| Formula | Symmetry | System | Theory | Remark | Result | observed |
|---|---|---|---|---|---|---|
| TiZn2Sb | I-4m2 | - | MACE-MPA-0 (machine-learned potential) | - | elastic constant C44 57.14 GPa; Poisson's ratio (Hill average) 0.260; longitudinal speed of sound in a polycrystal 4.979 km/s; transverse speed of sound in a polycrystal 2.837 km/s; elastic Debye temperature 365.3 K | - |
| cubic AlPt3 | - | (001) plane strained biaxially by -1.2% | HSE06 | - | lowest optical phonon at the zone centre (negative if imaginary) 107.8 cm⁻¹ | - |
| Ga2W | Cmcm, No. 63 | - | LDA | doubtful: it includes the strain energy of another functional's geometry | formation energy 0.00 eV per atom | - |
| Ru3Ta | Pm-3m, No. 221 | - | PBEsol | - | formation energy -0.18 eV per atom | - |
| CGeSi4 | P3m1 | - | PBEsol | - | lowest optical phonon at the zone centre (negative if imaginary) 64.14 cm⁻¹ | - |
| PdRb2H6 | Fm-3m, No. 225 | - | MACE-MPA-0 (machine-learned potential) | - | volume 17.5 Å³ per atom | - |
| BiNaK2 | F-43m, No. 216 | - | mBEEF | - | volume 35.1 Å³ per atom | - |
| CrRb2F5 | P4/mmm, No. 123 | (001) plane strained biaxially by +4.5% | PBEsol+SOC | - | largest spin moment on one atom 2.769 μB; largest orbital moment on one atom, in size 0.032 μB | - |
| Cu2Si2S3O3 | Pmm2, No. 25 | - | PBEsol+D3(BJ) | - | net magnetic moment 0.00 μB per atom | - |
| AlCu | P6/mmm, No. 191 | using the NiAl cell parameters | HSE06 | - | computed band gap 0.00 eV | unstrained AlCu (body-centered orthorhombic): band gap 0 eV (metallic, no gap) |
| InCsCl2 | C2/c, No. 15 | - | PBEsol | - | hole mass (harmonic mean over directions) 0.984 m_e | - |
| MgRbSbCl6 | P312, No. 149 | - | AM05 | - | computed band gap 3.42 eV | - |
| W3Mo | P4/nmm | on the lattice of Ta3Mo | r²SCAN | - | resistivity from phonons at 300 K (in the basal plane) 8.358 μΩ cm; resistivity from phonons at 300 K (along c) 9.704 μΩ cm; electron-phonon coupling constant λ 0.325; electrons' mean free path at 300 K 12.85 nm | - |
| LaSrSbS | R3m, No. 160 | - | r²SCAN | - | volume 31.9 Å³ per atom | - |
| Al2In3P4Sb | Imm2, No. 44 | -0.8% [100] uniaxial strain | PBEsol | - | energy relative to the unstrained cell 0.464 meV/atom; uniaxial stress, positive in tension -0.748 GPa | - |
| ScLuS2BrCl | Pmm2, No. 25 | - | optB88-vdW | - | computed band gap 2.04 eV | - |
| ZnSnCaSb2 | Cmc21, No. 36 | - | optB88-vdW | doubtful: it includes the strain energy of another functional's geometry | formation energy -0.37 eV per atom | - |
| alpha-VBiPbO5 | - | - | r²SCAN | without LO-TO splitting | highest zone-center phonon frequency 864 cm⁻¹ | - |
| BI3 | P63/m, No. 176 | external pressure of 2 GPa | r2SCAN+D3(BJ) | - | lowest optical phonon at the zone centre (negative if imaginary) 39.41 cm⁻¹ | - |
| TiSiC2 | P3m1 | - | LDA | - | hole mass (harmonic mean over directions) 0.296 m_e; shear modulus (Hill average) 78.86 GPa; Young's modulus (Hill average) 207.4 GPa; elastic constant C11 359.8 GPa; elastic constant C12 139.6 GPa | - |
| ScHg2CuTe4 | Cm, No. 8 | - | MACE-MPA-0 (machine-learned potential) | without LO-TO splitting | highest zone-center phonon frequency 213 cm⁻¹ | - |
| TiW2Ta | Imm2, No. 44 | - | r²SCAN | - | formation energy -0.06 eV per atom | - |
| InGa3N4 | Pmm2 | at 8 GPa | PBEsol on HSE06 bands+SOC | doubtful | hole mobility at 300 K (mean over directions) 75.51 cm²/(V s) | - |
| V5Fe | Cmmm | - | MACE-MPA-0 (machine-learned potential) | - | shear modulus (Hill average) 68.60 GPa; Young's modulus (Hill average) 186.5 GPa; Poisson's ratio (Hill average) 0.360; longitudinal speed of sound in a polycrystal 6.843 km/s; transverse speed of sound in a polycrystal 3.204 km/s; elastic Debye temperature 458.4 K | - |